Br3F (Cmc2_1), at 4 GPa by HSE06+BSE -> electron–hole binding energy of the lowest direct excitonic state 0.957 eV
ordered Cd0.8Zn0.2S0.2Te0.8 (Cm) by DFT-r2SCAN -> E_form -0.60 eV per atom